## second transition state in the aqueous cleavage of the Sc-N bond of ScCl2(H2O)-NHSc(OH)2(H2O) (a cluster model of ScN) by H2O2 (keeping its O-O bond), 3 further explicit waters, etchant at 1 mol/L, a path on which the metal first binds the new group; at this point: H transfer
ωB97M-V/SMD//B3LYP-D4 results
Sc-N Wiberg bond order (bond to the leaving group): 0.50
IAO partial charge of the central Sc: 1.14 e
IAO charge on the leaving N: -0.98 e

## V-doped 4H-SiC (P6₃mc, 1.3×10²¹ cm⁻³, 2.78% of C sites substituted), periodic array of neutral dopants, site beside 4 Si (hexagonal), at the undoped r2SCAN lattice, site symmetry m, no spin-orbit coupling
HSE06 on r2SCAN geometries results
remark: not checked against measurements; another form is close in energy, and other methods may prefer it
theoretical average energy of the lowest minority-spin dopant band in the gap above the VB edge: 0.59 eV
theoretical onset of the lowest minority-spin impurity band in the gap relative to E_VBM: 0.56 eV
theoretical upper edge of the lowest minority-spin in-gap impurity band above the VBM: 0.70 eV
occupancy f of the lowest minority-spin impurity band (IB) in the gap: 100 %
V character of the lowest minority spin in-gap impurity band: 43 %
proportion of the lowest in-gap impurity band localised on the neighbours of V (minority spin): 25 %